Calculated properties

We ran r²SCAN+rVV10 on a neutral gallium-site vacancy in Sc₂GaTe (R-3m) (Ga-rich conditions) and found that its defect formation energy is 1.75 eV. When a neutral O vacancy in K2ZrGe2O7 (C2/c) (O-rich) is calculated with HSE06 hybrid DFT, the defect formation energy is 3.62 eV. When a neutral oxygen-site vacancy in Cu₆SnO₈ (Fm-3m) (O-rich conditions) is calculated with r2SCAN meta-GGA, the defect formation energy is 2.57 eV. When a neutral oxygen-site vacancy in LiScCr₂O₈ (C2/m) (O-rich conditions) is calculated with r²SCAN+U, the defect formation energy is 2.86 eV.